Computed values

When an O atom (bonded to 1 In, 1 Ga and 1 Zn; to 1 In, 2 Ga and 1 Zn without the defect; 2.70 Å from the defect) at interstitial H (charge -1; as H on metal; nearest metals Ga at 1.6 Å, Zn at 1.7 Å, In at 2.9 Å, Zn at 3.0 Å and Zn at 3.5 Å) in amorphous InGaZnO4 is calculated with r2SCAN meta-GGA (remark: such values missed their lab check; a learned potential made the glass; usually not the lowest form at this charge; includes a lasting rearrangement of the glass), the ¹⁷O quadrupole coupling C_Q (eQV_zz/h) is 4.04 MHz and the quadrupolar asymmetry parameter ηQ is 0.61.